With r2SCAN, we obtain for an In atom (bonded to 5 O; 3.46 Å from the defect) at interstitial H (charge -1; as H on metal; nearest metals In at 1.8 Å, In at 1.9 Å, In at 3.1 Å, In at 3.3 Å and Ga at 3.4 Å) in amorphous 3:1:1 indium-gallium-zinc oxide (remark: such values missed their lab check, which had only other elements; a learned potential made the glass; usually not the lowest form at this charge) a ¹¹⁵In quadrupole coupling C_Q (eQV_zz/h) of 113 MHz and a η (EFG) of 0.42.

With HSE06 on r2SCAN geometries, we obtain for an In atom (bonded to 6 O; 3.73 Å from the defect) at an O vacancy (charge 0; the missing O was bonded to 2 In and 2 Ga; nearest metals Ga at 1.7 Å, In at 1.9 Å, Ga at 2.6 Å, In at 2.7 Å and Ga at 3.6 Å) in amorphous In-Ga-Zn oxide (In:Ga:Zn = 2:3:1) (remark: such values missed their lab check, which had only other elements; a learned potential made the glass) a ¹¹⁵In quadrupole coupling C_Q (eQV_zz/h) of -279 MHz.